Computed values

[r2SCAN meta-GGA] amorphous InGaZnO4 (cooled at 270 K/ps), In atom (with a share of the trapped electrons; neighbours O at 2.05, 2.19, 2.25 and 2.27 Å; nearest metal Zn at 2.93 Å; 1.76 Å from the defect) at an O vacancy (charge 0; the missing O was bonded to 2 In and 1 Zn; nearest metals Zn at 1.7 Å, In at 1.8 Å, In at 2.3 Å, Ga at 3.2 Å and Ga at 3.2 Å) (remark: such values missed their lab check, which had only other elements; a learned potential made the glass): ¹¹⁵In nuclear quadrupole coupling constant (C_Q) = -270 MHz, quadrupolar asymmetry = 0.70